First-principles data

crystal; space group; system; functional; longest distance from Au to its first shell of neighbours [Å]; mean transverse strain [%]
monoclinic Au2P3; C2/m, no. 12; uniaxial strain ε = +0.8% along [010]; PBEsol; 2.347; -0.329